DFT results

* BiSb3Se3Te3 in #8: PBE+D3(BJ) V/N 29.4 Å^3/atom
* Zn2HgS3 in #186, point defect Hg_S^× (next to 4 Zn), 36-site supercell: DFT (LDA) net spin magnetization integrated over the cell 0.000 μB, max. atomic spin moment m_s 0.000 μB
* titanium orthosilicate (TiSiO4) in #31, (100) slab, t_film = 7.0 Å: DFT-PBEsol valence band maximum below the vacuum level 5.91 eV
* zinc antimonite (ZnSb2O4) in #135: revPBE+D3(BJ) calculated largest energy gap near the Fermi level 2.553 eV, calculated E_LUMO − E_HOMO 2.553 eV
* SnGeTi2O8 in #143: SevenNet-0 (machine-learned potential) (remark: doubtful: the cell and its end members may not have kept one structure) mixing enthalpy with respect to P312 GeTiO4 and P312 SnTiO4 -2.037 meV per atom
* cubic titanium(IV) carbide (110), t_film = 9.1 Å: DFT-PBEsol surface energy per unit area 3.97 J/m² [lab value: TiC (Fm-3m): mean surface energy 1.19 J/m² (face)]
* PtSeTe in #156, freestanding sheet, thickness 1 layer: DFT-PBEsol (remark: doubtful) EA 4.68 eV
* cadmium(II) sulfide (CdS), film, in (11-20) orientation,, roughly 8 Å in thickness, outermost S sites occupied by Te: DFT-PBE valence band maximum below the vacuum level 5.68 eV